| Compound | Space group | Case | Method | Remark | Change in the ideal tensile strength from the pure host's [%] |
|---|---|---|---|---|---|
| titanium nitride (TiN) | Fm-3m, #225 | ordered alloy formed by replacing 1 out of every 8 Ti atoms with V, neutral Ti7VN8 cell of symmetry Fm-3m, in tension along [100], other stresses relaxed | RPBE | not checked against measurements; earlier instabilities weren't tested; the pure host has one before its peak; too small to tell from the k-mesh's error | -0.4 |